DFT results

r2SCAN+rVV10 with independent particles and HSE06's gap, at 589 nm run on Cs₂ScGaBr₆ in Fm3̄m finished: birefringence at 589 nm (if below the direct band gap) = 0.000, refractive index at 589 nm (for photon energies below the direct gap) = 2.03